Simulation summary

Task: estimate the r²SCAN result for B2 GaRu.
Answer: unit-cell parameter a 3.000 Å, density 10.50 g/cm^3 and mean nearest-neighbour (NN) spacing 2.598 Å
Experimentally, it has a = 3.01 Å (CsCl type).